Calculated properties

ωB97X-D3(BJ) run on gas-phase formation of V(SiCl3)Cl3 and SiCl4 from VCl4 and Si2Cl6 by silylation finished: length of the newly formed V–Si bond in the first product = 2.42 Å, Mayer bond order of the first product's new vanadium–silicon bond = 0.91, q_Hirshfeld(V) in product 1 = 0.27 e, newly formed Si–Cl bond distance in product 2 = 2.02 Å, second-product Mayer bond order for the newly created Si–Cl bond = 1.25, charge on the silicon centre in the second product by Hirshfeld partitioning = 0.34 e